Simulation summary

the gas-phase protolysis Ru(C2H5)Cp(CO)2 + CH3CH(CH3)OH → Ru(CH3CH(CH3)O)Cp(CO)2 + C2H6 by ωB97M-V//ωB97X-D3(BJ) => Eckart transmission coefficient for the highest-energy transition state at 100 °C 2, Eckart transmission coefficient for the highest-energy transition state at 200 °C 1.5, Eckart transmission coefficient for the highest-energy transition state at 300 °C 1.3, Eckart transmission coefficient for the highest-energy transition state at 400 °C 1.2